HSE06 run on Sc5Al3Ir4Co2Ni2 [Pm] (remark: doubtful: it includes the strain energy of another functional's geometry) finished: mixing energy relative to Sc4Ir2CoNi and Al4Ir2CoNi in the R-3m structure = -118.5 meV/atom
PBEsol run on Co3Si [P6_3/mmc], As_{Si}, 1 in 6 finished: N(E) within ~0.4 eV of EF = 1.336 states/eV per atom
vdW-DF-C09 run on AgInSe2 (silver indium diselenide) [R3m], (11-20) face, 8.6 Å film (remark: doubtful: it includes the strain energy of another functional's geometry) finished: γ_surf = 0.36 J/m^2
r²SCAN run on ZrNi5B2(010) surface [Immm], 15.2 Å film finished: N(E) within ~0.2 eV of EF = 0.465 states/eV per atom
LDA run on MgCu2GeO4 [I-4] finished: formation energy from the elements = -1.60 eV/atom
PBEsol run on ScInW2O8 [P-3m1] finished: K0 = 37 GPa
HSE06 run on BaSrMgPd [R3m], (11-20) surface, 6.9 Å film finished: calculated E_gap = 0.00 eV
LDA run on Zr4NiZn3 [P4/mmm] finished: N(E) within ~0.2 eV of EF = 0.865 states/eV per atom
r²SCAN+SOC run on Rh2PtIn(100) surface [I4/mmm], 4.0 Å film (remark: doubtful: it includes the strain energy of another functional's geometry) finished: γ_surf = 1.73 J/m^2
r²SCAN run on CoNiAs(110) surface [F-43m], 7.6 Å film finished: N(E) within ~0.2 eV of EF = 0.852 states/eV per atom
r²SCAN run on MoPt4(100) surface [I4/m], 6.2 Å film finished: γ_surf = 2.70 J/m^2
r²SCAN+rVV10 run on Pb4SnS5 [I4/m], (110) surface, 19.7 Å film finished: γ_surf = 0.44 J/m^2